DFT results

At the optB88-vdW//rev-vdW-DF2 level, an adlayer of CH3O on Co/Si-terminated CoSi(100) (1.17 nm² cell) (remark: not checked against measurements; the surface itself rearranges; at best metastable in rev-vdW-DF2) shows a mean formation energy per adsorbate (8.5 per nm², against CH4(g), H2O(g) and H2(g)) of 0.29 eV, a mean formation energy per adsorbate (10.2 per nm², against CH4(g), H2O(g) and H2(g)) of 0.54 eV and a mean formation energy per adsorbate (11.1 per nm², against CH4(g), H2O(g) and H2(g)) of 0.70 eV.
According to rev-vdW-DF2, Co(0001) with adsorbed Co(CO)2(NO) (remark: some starts fell apart, so it may be short-lived) has a net Bader charge on the adsorbate of -0.52 e, a work function change on adsorption (one adsorbate per 0.85 nm²) of 0.33 eV and a highest harmonic wavenumber of the adsorbate of 1845 cm-1.